Computed values

Task: estimate the HSE result for the (100) face of orthorhombic ordered Cd₀.₅Zn₀.₅S (Pmn2₁) (7.9 Å film).
Answer: surface energy 0.35 J/m2

Task: estimate the HSE result for the (010) surface of MgNiIn (Pnma) (4.3 Å film) (remark: doubtful: it includes the strain energy of another functional's geometry).
Answer: surface energy 0.89 J/m2

Q: What does GGA-PBEsol give for the (100) face of tetragonal LaRh₂P₂ (P4/nmm) (10.4 Å film)?
A: The surface energy is 1.26 J/m2.

Q: What does GGA-PBEsol give for the (100) surface of CoNi4Cu5 (C2/m) (12.4 Å film)?
A: The surface energy is 2.29 J/m2.

Q: What does GGA-PBEsol give for the (101) face of tetragonal Sc₃Au₂Cu (P4/mmm) (9.4 Å film)?
A: The surface energy is 1.67 J/m2.

Q: What does r²SCAN give for the (010) surface of Ba4TeI4 (C2/m) (9.7 Å film)?
A: The surface energy is 0.35 J/m2.

Task: estimate the SevenNet-0 (machine-learned potential) result for the (110) surface of Sc2Cu2Sn (Cmmm) (11.8 Å film).
Answer: surface energy 1.24 J/m2

Q: What does DFT-LDA give for the (100) face of orthorhombic FePd₃Cu (Cmcm) (7.8 Å film) (remark: doubtful: it includes the strain energy of another functional's geometry)?
A: The surface energy is 2.29 J/m2.